Calculated properties

compound & case & theory & remark & result \\
\hline
amorphous InGaZnO4 & Ga atom (bonded to 4 O; 3.47 Å from the defect) at an O vacancy (charge 0; the missing O was bonded to 2 In and 1 Ga; nearest metals In at 1.9 Å, In at 1.9 Å, Ga at 3.0 Å, In at 3.1 Å and Ga at 3.5 Å) & LAK on r2SCAN geometries & such values missed their lab check; a learned potential made the glass & C_Q (e²qQ/h) of ⁷¹Ga 15.9 MHz \\
amorphous Ga2O3 & Ga atom (bonded to 5 O; to 4 O without the defect; 3.37 Å from the defect) at an O vacancy (charge +2; the missing O was bonded to 3 Ga; nearest metals Ga at 2.1 Å, Ga at 2.1 Å, Ga at 2.3 Å, Ga at 2.7 Å and Ga at 3.1 Å) & HSE06 on r2SCAN geometries & such values missed their lab check; a learned potential made the glass & C_Q (e²qQ/h) of ⁷¹Ga 22.3 MHz \\
amorphous In-Ga-Zn oxide (In:Ga:Zn = 2:1:1) & Ga atom (bonded to 4 O at 1.82 to 1.85 Å), defect-free, quenched sample 4 & r2SCAN with semicore states & such values missed their lab check; a learned potential made the glass & C_Q (e²qQ/h) of ⁷¹Ga -8.3 MHz \\
amorphous phase of In-Ga-Zn-O with 1:2:1 cation stoichiometry & Ga atom (bonded to 4 O at 1.84 to 1.88 Å), non-defective cell, melt-quench realization 1 & HSE06 on r2SCAN geometries & such values missed their lab check; a learned potential made the glass & C_Q (e²qQ/h) of ⁷¹Ga 13.3 MHz \\
amorphous Ga-Zn-O with Ga:Zn = 5:1 & Ga atom (bonded to 4 O; 3.54 Å from the defect) at an O vacancy holding one H (charge +1; as H on metal; the missing O was bonded to 3 Ga; nearest metals Ga at 1.7 Å, Ga at 1.8 Å, Ga at 2.2 Å, Ga at 3.5 Å and Ga at 3.5 Å) & r2SCAN meta-GGA & such values missed their lab check; a learned potential made the glass & C_Q (e²qQ/h) of ⁷¹Ga -19.1 MHz; η (EFG) 0.61 \\
amorphous In-Ga oxide (In:Ga = 1:1) & Ga atom (with a share of the trapped electrons; neighbours O at 1.86, 1.90 and 1.99 Å; nearest metal In at 2.55 Å; 1.61 Å from the defect) at an O vacancy (charge 0; the missing O was bonded to 1 In and 2 Ga; nearest metals Ga at 1.6 Å, In at 2.2 Å, Ga at 3.1 Å, Ga at 3.7 Å and In at 3.8 Å) & HSE06 on r2SCAN geometries & such values missed their lab check; a learned potential made the glass & C_Q (e²qQ/h) of ⁷¹Ga -25.1 MHz; η (EFG) 0.54 \\